Simulation summary

Task: estimate the ωB97X-D3(BJ) result for an intermediate of the gas-phase ligand exchange VCl₄ + Al(N(CH₃)₂)3 → V(N(CH₃)₂)Cl₃ + Al(N(CH₃)₂)2Cl (doublet, with both the old and the new bonds, off the path).
Answer: entropy at 298 K and 1 bar relative to the separated reactants -184.6 J/(mol K), total Hirshfeld charge on the first reactant's atoms -0.13 e and net spin population on the first reactant's atoms 1.03